Computed values

compound	symmetry	system	functional	remark	result
splitting of CH3C(CH)CH* into CH3CCH* + CH* on the mixed aluminum/rhodium-terminated RhAl(110) surface	-	-	optB88-vdW//rev-vdW-DF2	the same calculation in rev-vdW-DF2 missed its lab check; the saddle has no imaginary mode on a rigid slab; the barrier may be too low, as DFT didn't follow the whole path	activation barrier from the adsorbed reactant 1.18 eV
a-InGaZnO (In:Ga:Zn = 1:2:1)	-	O atom (neighbours Ga at 1.81 Å (which has 3 O), Ga at 1.84 Å (4 O); 2.44 Å from the defect) at interstitial H (charge 0; as H on metal; nearest metals Ga at 1.7 Å, Ga at 2.7 Å, In at 2.9 Å, Ga at 3.0 Å and Ga at 3.1 Å)	HSE06 on r2SCAN geometries	a learned potential made the glass; this form is never the stable one in HSE06	isotropic ¹⁷O hyperfine coupling -1.0 MHz; principal ¹⁷O hyperfine value (smallest in size) 42.0 MHz; principal ¹⁷O hyperfine value (middle in size) 43.0 MHz; principal ¹⁷O hyperfine value (largest in size) -88.0 MHz
Si(111), with one OH on each top Si atom	-	recoil ejection of Si(OH) from the surface, kick along the outward normal to the group Si(OH) as a whole, which has 3 Si-Si bonds to the surface and whose Si lies 2.15 Å below the highest atom, 1.15 nm² cell at 0 K, one trajectory after a recoil of 7.871 eV	r2SCAN molecular dynamics	-	kinetic energy of the Si(OH) along the normal (at 113.8 fs) 0.87 eV
elementary step Mo(NH2)F2* → MoF2* + NH2* on the Mo/N termination of β-Mo2N(001)	-	-	RPBE//rev-vdW-DF2	-	activation barrier from the adsorbed reactant 0.90 eV
monoclinic HZO (HfZrO4)	Pc	complex of substitutional F on the O site and an O vacancy, polar orthorhombic phase, Hf and Zr in alternate (001) planes, charge 0, spin 1/2, on the O site with 2 Hf and 1 Zr at a mean 2.11 Å and the O site with 2 Hf and 2 Zr at a mean 2.19 Å, about C1 symmetry, nucleus: F with 2 Hf at 2.19 to 2.28 Å, 1 Zr at 2.31 Å and 1 O at 2.50 Å, part of the defect, 5.12 Å from the atom with the most spin	r2SCAN on HSE06 geometries	-	net spin on the atom (in its Voronoi cell) 0.006 electrons
amorphous Si3N4, surface groups: 4.3 NH2/nm² + 4.3 NH/nm²	-	reaction N-H* + Hf(OtBu)4 → N-Hf(OtBu)3* + tBuOH (Hf(OtBu)4 = tetrakis(tert-butoxo)hafnium) at a full inhibitor layer of acetylacetone (enol) (bound by Hacac + NH2* → C5H7O2* + NH3; 3.4 per nm²), less one molecule per cell,, 1.16 nm² cell	ωB97M-V//r2SCAN+rVV10	not checked against measurements; a higher saddle may lie on the way; its edge-sharing tetrahedra may be unusually reactive; one patch of a glass that a learned potential made; the slab has a lower form	transition-state energy (relative to the separated reactants) 2.29 eV; shift of the transition-state energy by the inhibitor (inhibited less uninhibited surface, each at its best site) 3.37 eV
SiO2 on GaN(1-100)	-	O atom (bonded to 1 Si at 1.59 Å and 1 Ga at 1.79 Å with an angle of 121°; 0.7 Å into the amorphous SiO2 from the interface) in a stack	HSE06 ΔSCF	atoms' shifts narrowly missed their lab check; one small model of the interface	core-level O 1s binding-energy shift (relative to the mean line inside the amorphous SiO2) -1.38 eV
a 3-atom Au cluster on bare TiC(100)	-	lowest form found, unreacted with the surface	RPBE	the same calculation in r2SCAN+rVV10 missed its lab check	binding energy per atom against isolated adatoms (positive if bound) 0.62 eV; energy to detach one atom as an isolated adatom 0.96 eV; energy per atom relative to the bulk metal 0.31 eV; binding energy per atom against free atoms (positive if bound) 2.15 eV
amorphous Al2O3 surface at a coverage of 7.2 OH per nm²	-	Cl atom (bonded to Ta; accepting an H bond from O; one of 4 alike) of intact adsorbed TaCl5, coverage 0.90 per nm²	HSE06 ΔSCF on r2SCAN+rVV10 geometries	not checked against measurements; one small patch, and a learned potential made the glass; the surface is metastable, as it has a lower form; a bond of the surface opens	core-level Cl 2p3/2 binding-energy shift (relative to Cl bonded to Ta in gaseous TaCl5, 2.27 Å from its heavy neighbour) -3.02 eV
*CCHCHCHCC → *CHCHCHC + *C2 on the Al-terminated (110) facet of Al3Ti	-	-	r2SCAN+rVV10//rev-vdW-DF2	not checked against measurements	reaction energy (each species adsorbed separately) -0.06 eV
amorphous SiO2 surface at a coverage of 4.1 OH per nm²	-	C atom (in C4H11OSi; bonded to 3 H and Si; one of 2 alike) of the adsorbed product of the step O-H* + SiMe3(OEt) → O-SiMe2(OEt)* + CH4, coverage 0.69 per nm²	HSE06 ΔSCF on r2SCAN+rVV10 geometries	its lab check passed, but had no case like this; one small patch, and a learned potential made the glass; the surface is metastable, as it has a lower form; the product may have lower forms	core-level C 1s binding energy (from the vacuum level of the adsorbate-free surface, calibrated to one measured line) 289.87 eV
Ru at the Σ7 (321)[-111] symmetric tilt grain boundary in bcc Mo	-	one solute atom per 0.93 nm²	DFT-r2SCAN	only its sign was checked against measurements	Rice-Wang change in the work of separation per solute atom (negative if embrittling) (solute at its most stable site on either fracture surface) 0.09 eV; change in the work of separation per area (solute at its most stable site on either fracture surface) 0.02 J/m²
Si-doped t-Hf0.5Zr0.5O2 (P42/nmc) with 6.25% cation substitution and 3.12% of O sites vacant, the vacancies left uncompensated	-	stress-free, one quasi-random Hf15Zr15Si2O62 cell	DFT (LDA)	the same calculation in r2SCAN+rVV10 missed its lab check; the polar phase is strongly distorted; the tetragonal cell is distorted, and is tetragonal only on average	energy relative to the polar Pca21 phase -9.9 meV per formula unit
hydrolysis of the Si–N bond in the silicon nitride cluster model Si(NHSiH3)2(OH)-NHSiH3 by water in aqueous solution	-	3 further explicit waters, in pure water, direct path with no adduct	DLPNO-CCSD(T)/CBS//B3LYP-D4 plus ωB97M-V/SMD solvation	this method missed its lab check; ωB97M-V's Si-N barriers are far below those from measured etch rates	Gibbs energy barrier at 25 °C (largest rise from the reactants or any minimum reached first) 111.1 kJ/mol; log10 of the Eyring rate per bond in s⁻¹ (25 °C, in pure water) -6.7
hexagonal pentatitanium trisilicide (Ti5Si3)	P6_3/mcm	substitutional Pt on the Si site, rich limits set by the pure elements or spontaneous vacancies, ignoring other compounds	optB86b-vdW on r2SCAN geometries	not checked against measurements; a lower electronic state may exist	solution energy (Ti-rich, Pt from bulk Pt) -1.59 eV; solution energy (Si-rich, Pt from bulk Pt) 0.48 eV
initially bare TiN(100), after replacing 1.4 N per nm² by 3 F each	-	0.71 nm² cell	r2SCAN+rVV10	-	mean Bader charge (added F bonded to 1 Ti) -0.69 e; mean F-Ti bond length (added F bonded to 1 Ti) 1.813 Å